a freestanding (-111)-oriented monoclinic Hf0.5Zr0.5O2 (P21/c) thin film with a thickness of 6 cation layers (alternate hafnium and zirconium planes, bare faces, 2 samarium in place of hafnium and 1 oxygen vacancy per 44 Å² cell, dopants in the first cation layer from the surface) was studied in r2SCAN+rVV10 (remark: not checked against measurements), where its mean doping-induced bond-vector change in cation layer 1 from the dopant-side face equals 0.49 Å, its mean doping-induced bond-vector change in cation layer 2 from the dopant-side face equals 0.08 Å, its mean doping-induced bond-vector change in cation layer 3 from the dopant-side face equals 0.02 Å, its mean doping-induced bond-vector change in cation layer 4 from the dopant-side face equals 0.01 Å, its mean doping-induced bond-vector change in cation layer 5 from the dopant-side face equals 0.01 Å and its mean doping-induced bond-vector change in cation layer 6 from the dopant-side face equals 0.00 Å.

The band of the antisymmetric C-H stretch of CH3 bonded to O (4 modes per cell) at the reacting site after the step O-H* + SiPh(OMe)3 → O-SiPh(OMe)2* + MeOH on hydroxylated α-Al2O3(0001) slab bearing 15.3 bridging OH per square nanometer of surface (1.4 nm² surface cell) was studied in DFT-PBEsol (remark: not checked against measurements; the product may have lower forms), where its infrared intensity I⊥ (per cell, field perpendicular to the surface plane) equals 9.3 km/mol.

the reaction Ni(CH2CHCH2)(Cp)* → Ni(Cp)* + CH2CHCH2* on Ni-terminated δ-Ni2Si(100) (axes b < a < c) precovered with 22.9 Ni per nm² (supercell area of 1.05 nm²) was studied in rev-vdW-DF2 (remark: this method missed its lab check on clean surfaces' barriers; an adsorbate's ring lies on the surface, and has nearly left its metal; an adsorbed state may be short-lived; the barrier may be too high, as the path starts above the reactants' lowest state; the program warned about an electronic state; no saddle was found on the path), where its Ea along the proposed path (from the adsorbed reactant) equals 0.29 eV.

The 48 Ga atoms in a-Ga-Zn-O (cation ratio Ga:Zn = 2:1) (non-defective cell, melt-quench realization 6) was studied in LAK on r2SCAN geometries (remark: such values missed their lab check; a learned potential made the glass), where its overall mean magnitude of the ⁷¹Ga NMR quadrupolar coupling C_Q equals 16.4 MHz, its mean abs(C_Q) of ⁷¹Ga (39 sites, Ga–O CN = 4) equals 17.1 MHz and its mean abs(C_Q) of ⁷¹Ga (8 sites, Ga–O CN = 5) equals 12.8 MHz.

Within LAK on r2SCAN geometries, an O atom (neighbours Ga at 1.84 Å (which has 4 O), Zn at 1.96 Å (3 O), Zn at 2.09 Å (5 O), Zn at 2.23 Å (4 O); 2.83 Å from the defect) at an O vacancy holding one H (charge +1; as H on metal; the missing O was bonded to 1 Ga and 3 Zn; nearest metals Ga at 1.8 Å, Zn at 2.0 Å, Zn at 2.3 Å, Zn at 2.8 Å and Ga at 3.4 Å) in amorphous indium gallium zinc oxide with an atomic ratio of In:Ga:Zn = 1:3:6 (remark: such values missed their lab check; a learned potential made the glass) is found to have a ¹⁷O QCC (C_Q) of -3.43 MHz and a quadrupolar asymmetry of 0.57.

Within DFT-PBEsol, Zn_2 cluster adsorbed on Mo(110) (before reaction with the surface) (remark: the same calculation in r2SCAN+rVV10 missed its lab check) is found to have a total energy difference, heaped or upright configuration minus flat-lying configuration of 1.44 eV.

An O atom (in CH4GaO; bonded to H and Ga; accepting an H bond from O) of the adsorbed product of the step O-GaMe2* + H2O → O-GaMe(OH)* + CH4 (earlier: GaMe3 binds at O-H and loses Me as CH4) on OH-terminated bixbyite In2O3(111) with a bridging OH density of 3.4 nm⁻² (at a coverage of 0.56/nm²) was studied in r2SCAN ΔSCF on r2SCAN+rVV10 geometries (remark: not checked against measurements; the product may have lower forms), where its O 1s CLS relative to O coordinated to 2 H in an isolated H2O molecule equals -3.82 eV, its initial-state component of the O 1s binding energy shift with respect to O coordinated by 2 H atoms in gaseous H2O equals -0.98 eV and its final-state effect on the O 1s core-electron binding energy shift from O bonded to 2 H in gaseous H2O equals -2.84 eV.

Within RPBE//rev-vdW-DF2, the reaction MoH2Cp2* → MoH2(Cp)* + (Cp)* on Si-terminated tetragonal MoSi2(112) precovered with 19.4 Mo per nm² (supercell area of 1.65 nm²) (remark: the surface itself rearranges; DFT didn't follow the whole path) is found to have an Ea,app (from the gas-phase reactant) of -1.59 eV.

The etch step CF4(g) → CF3 (on 1 Pt) + F (on 1 Pt) (CF4 breaking its C-F bond) on adsorbate-free Pt(111) (1.07 nm² supercell) was studied in transition-state theory on r2SCAN+rVV10 (remark: not checked against measurements; its electronic state is in doubt), where its log10 of the rate per vacant site in s⁻¹ for barrier crossing from the gas phase, 1 Torr and 25 °C equals -34.8, its log10 of the rate per vacant site in s⁻¹ for barrier crossing from the gas phase, 1 Torr and 250 °C equals -18.0, its log10 of the rate per vacant site in s⁻¹ for barrier crossing from the gas phase, 1 Torr and 600 °C equals -8.8, its log10 of the surface reaction rate constant in s⁻¹ at 25 °C, from the adsorbed state equals -28.9, its log10 of the surface reaction rate constant in s⁻¹ at 250 °C, from the adsorbed state equals -10.7 and its log10 of the surface reaction rate constant in s⁻¹ at 600 °C, from the adsorbed state equals -0.9.

Within HSE06+D3(BJ), a near-interface Mo vacancy in the hBN/1L MoS2 heterostructure (3.1 Å from interface 2 on the monolayer MoS2 side, 6-fold S-coordinated site) (remark: one site in one model; one charge is only metastable; includes a wider rearrangement of the stack; the carrier is trapped on other atoms nearby; not converged with the cell's size; a broken-symmetry spin state; this method missed its lab check) is found to have an offset ΔQ of the potential energy minima in the configuration coordinate diagram, +2/+1 of 3.1 amu^½ Å.

the aqueous conversion of [Zr(HPO4)(OH)(H2O)4]⁺ (pentagonal bipyramidal, singlet, ligand bound by 2 phosphoryl O, protonated at phosphoryl O) to [Zr(HPO4)(OH)(H2O)5]⁺ (dodecahedral, singlet, ligand bound by 2 phosphoryl O, protonated at phosphoryl O) (balanced by liquid water; ligand, in any protonation state: phosphate) was studied in LC-ωPBE-D3(BJ)/SMD//B3LYP-D4 with no outer waters (remark: not checked against measurements), where its standard Gibbs free energy change at 25 °C equals 24.1 kJ mol⁻¹.

the H-transfer step from adsorbed CH3CH to the Rh(100) surface, CH3CH* → CH2CH* + H* was studied in rev-vdW-DF2 (remark: not checked against measurements), where its reaction energy with each species adsorbed separately equals -0.31 eV.

Within RPBE//r2SCAN+rVV10, the etch step H2O2(g) → H2O (near the surface, with no covalent bond to it) + O (on the site's own Si and its neighbour Si), with the surface's Si-Si parted (the first reaction of H2O2 near the Si-Si back bond of (*Si)(*SiH)2SiF) on H-terminated Si(110) (one H per surface Si atom) (cell area 1.25 nm²) (remark: not checked against measurements) is found to have a pre-reaction adsorption energy (negative = favorable) of 0.08 eV and an energy of reaction (infinitely separated reactants to product) of -4.19 eV.

Within RPBE on r2SCAN geometries, Bi substituting for Ta in amorphous TaB2 (arithmetic mean over sites) (remark: not checked against measurements; a learned potential made the glass; only 1 site gave a value; sites were chosen for an easy hop of the host's atom) is found to have a relative activation energy for vacancy hopping vs Ta (barrier difference less binding) of -1.12 eV.

Within DFT-r2SCAN, CuI [F-43m] ([110] tensile deformation with full transverse and shear relaxation) (remark: past the first instability in r2SCAN) is found to have a lateral strain ε_lat parallel to [001] at 17.5% axial extension of -13.5 %, a lateral strain ε_lat parallel to [001] at 20% axial extension of -15.6 %, a lateral strain ε_lat parallel to [001] at 22.5% axial extension of -17.7 % and a lateral strain ε_lat parallel to [001] at 25% axial extension of -19.6 %.

Interstitial oxygen in NbB2 [P6/mmm] (p(H2O) = p(H2) = 1 bar, assuming no compound formation) was studied in DFT-r2SCAN (remark: not checked against measurements; the real crystal is probably full of vacancies, unlike this ideal one), where its base-10 logarithm of the solid solubility of oxygen at 100 °C in atoms per matrix atom equals -56.2, its base-10 logarithm of the solid solubility of oxygen at 400 °C in atoms per matrix atom equals -32.1 and its base-10 logarithm of the solid solubility of oxygen at 800 °C in atoms per matrix atom equals -20.8.

Within RPBE on rescaled r2SCAN geometries, a suspended (111)-oriented film, 0.64 nm in thickness, of AlNb3 [Pm-3n] (9-atomic-layer slab with two Al-terminated surfaces) (remark: this method missed its lab check on elements' work functions) is found to have a workfunction ϕ of 3.79 eV.

Within r2SCAN+rVV10 on r2SCAN geometries, an extra Rh atom in amorphous GeSe (mean over cells' lowest sites) (remark: not checked against measurements; a learned potential made the glass; charge or spin leaves the guest in some cells) is found to have an acceptor level (0/−) above Ev of 0.52 eV.

gaseous BMe2(tBu) (name: (tert-butyl)dimethylborane) was studied in binary-encounter-Bethe (BEB) theory on G0W0 levels//ωB97X-D3(BJ) (remark: this method missed its lab check), where its σ_max (total electron-impact ionization) equals 20.5 Å².

Within HISS, the (V_O + Cl) complex near the interface of a HfO2/SiO2 stack on a Si(001) substrate (d = 0.1 Å from interface 1 (upper Si(001)/a-SiO2 interface) into amorphous SiO2) (remark: one site in one model; the passivant doesn't stay bonded at the defect; its depth differs with its charge; not checked against measurements) is found to have a ΔE_pass (molecular Cl2 reference, EF at Si midgap, negative if exothermic) of -2.67 eV and a ΔE_rxn for passivation (HCl in, 1/2 H2 out, EF at Si midgap, neg. = exothermic) of -1.65 eV.

Within DFT-HSE06, Ti on Zr's site next to Y on Zr's site in monoclinic ZrO2 [P21/c] (charge 0, spin 1/2, about C1 symmetry, nucleus: O with 1 Ti at 2.07 Å and 3 Zr at 2.19 to 2.48 Å, 2.66 Å from the atom with the most spin) (remark: a lower, rearranged state exists) is found to have a p contribution to the site's PAW-sphere spin magnetisation of 0.021 electrons.

Within DFT-r2SCAN, Cl migration by the interstitial mechanism in W2C [P-31m] (at the highest saddle for diffusion within the (001) plane, Cl next to 6 W and 5 C) (remark: rough, from a coarse k-mesh) is found to have a relaxation volume of 15.5 Å3.

Sr-Ti co-doped wurtzite AlN with 8.33% Sr and 8.33% Ti on the cation sites (fully relaxed, single Al40Sr4Ti4N48 SQS) was studied in HSE06 on r2SCAN+rVV10 geometries (remark: this method missed its lab check), where its computed band-gap energy (counting any defect levels) equals 2.83 eV.

Within LAK on r2SCAN geometries, a Ga atom (neighbours O at 1.87, 1.91 and 1.96 Å; nearest metal Ga at 2.89 Å; 1.64 Å from the defect) with the most spin in its sphere at an O vacancy with one H 2.4 Å away (charge 0; as H on metal; the missing O was bonded to 3 In and 1 Ga; the metals nearest to the vacant site are Ga at 1.6 Å, In at 2.3 Å, In at 2.5 Å, In at 3.6 Å and Ga at 3.8 Å) in amorphous indium gallium zinc oxide with an atomic ratio of In:Ga:Zn = 3:1:1 (remark: not checked against measurements; a learned potential made the glass; it may ionize in a larger cell; the isotropic part lacks core polarization; this form is never the stable one in HSE06) is found to have an isotropic component of the ⁶⁹Ga hyperfine coupling tensor of 3641 MHz, a ⁶⁹Ga hyperfine tensor eigenvalue closest to zero of 3579 MHz, a gallium-69 principal hyperfine parameter A of intermediate magnitude of 3581 MHz and a principal ⁶⁹Ga hyperfine coupling constant of largest magnitude of 3764 MHz.

The etch step *HfBr3 + HBr(g) → *HfBr3-Br + H (on 1 O), where Br is shared with Hf and Hf (HBr splitting its H-Br bond; once the site has reacted with 3 HBr) on pristine amorphous HfO2 surface (1.19 nm² supercell) was studied in RPBE//r2SCAN+rVV10 (remark: not checked against measurements; a surface atom is also pulled from its site; one patch of a glass that a learned potential made; other bonds change too; the product isn't quite the equation's), where its product energy with respect to the separated reactants equals -1.20 eV.

Interstitial arsenic in AlGaSb2 [P-4m2] (ordered alloy) was studied in DD-RSH-CAM, where its As–Ga nearest-neighbour bond length for charge +1 equals 2.37 Å and its As–Ga nearest-neighbour bond length for charge -1 equals 2.39 Å.

the water-induced splitting of the Si–N linkage of Si(OH)3-NHSiH3 (a molecular model of silicon nitride) in aqueous media (with 1 more explicit water, in pure H2O, adduct-forming associative path) was studied in LC-ωPBE-D3(BJ)/SMD//B3LYP-D4 (remark: this method missed its lab check; the change with temperature is unreliable; ωB97M-V's Si-N barriers are far below those from measured etch rates), where its base-10 logarithm of the per-bond Eyring rate (s⁻¹) in neat water at 80 °C equals -2.7 and its base-10 logarithm of the per-bond Eyring rate (s⁻¹) in neat water at 160 °C equals -1.4.

The reaction Al-O + H2 → Al-H + H-O of one molecule with one Al-O bond in a-LaAlO3 (one site chosen for a low-lying TS, bond length 1.78 Å, attacked Al neighbors: 4 O, leaving O neighbors: 3 Al + 1 La, angles to the bond: 91°, 92°, 175°) was studied in r2SCAN+rVV10 (remark: barely checked against measurements; a learned potential made the glass; probably about 0.2 eV too low, to judge by coupled cluster on molecules; the search is unsure in glasses with a metal; the attacked bond doesn't fully break), where its ETS (vs. free gas + empty glass) equals 0.89 eV and its ΔE‡ relative to the molecule's lowest minimum beside the bond equals 0.91 eV.

Within r2SCAN on r2SCAN+rVV10 geometries, an N atom (bonded to C and Mo) of intact adsorbed Mo(NtBu)2(NMe2)2 on Ru(0001), with a quarter layer of O in hcp hollows (2×2) (coverage 0.57 per nm²) is found to have a ground-state q_Bader(N) of -1.06 e, a QTAIM charge of N in the presence of the core hole, including the hole's charge of -1.08 e and an increase in the adsorbate's Bader electron population with the core hole (an overestimate of the charge transfer) of 0.90.

Within HSE06-D3(BJ) on r2SCAN+rVV10 geometries, one CO molecule on free-standing graphene with a hexavacancy formed by removing one six-membered ring (remark: r2SCAN+rVV10 missed its lab check on the few such cases measured; the molecule can also react with the sheet) is found to have a physisorption energy E_phys (negative if exothermic) of -0.153 eV.

Within DFT-r2SCAN, a •N≡Ga3 dangling bond with an added F, near the interface of SiO2 on polar-face Al0.25Ga0.75N (1.1 Å from the SiO2/N-face Al0.25Ga0.75N(000-1) interface (interface 2), on the Al0.25Ga0.75N side) (remark: one site in one model; the site was built around H, so may be tight; a lower structure may be missing; the passivant doesn't stay bonded at the defect; the defect moves or rebonds away from this site; not checked against measurements) is found to have a ΔE(passivation) with F2 molecules as the source or sink of atoms, for εF at midgap in Al0.25Ga0.75N (negative values exothermic) of -1.54 eV and a ΔE_pass for HF → 1/2 H2 passivation (exothermic < 0), EF at midgap of Al0.25Ga0.75N of 1.28 eV.

Within TASK, a Ge vacancy defect near the (001) Ge/SiO2 interface (site with 4 bonded Ge neighbours, 2.0 Å into Ge from interface 1) (remark: one site in one model; shallow levels aren't counted) is found to have a charge state of lowest formation energy with EF at the germanium valence band edge of -1 e and an equilibrium charge state at EF = EC in Ge of -2 e.